According to BLYP, MgPbCdZnTe4 (space group P2/m) (remark: doubtful: it includes the strain energy of another functional's geometry) has a formation energy per atom of -0.4 eV atom⁻¹. According to MVS, GeSi3 (space group P3m1) (at p = 2 GPa) has a computed direct band gap of 1.437 eV.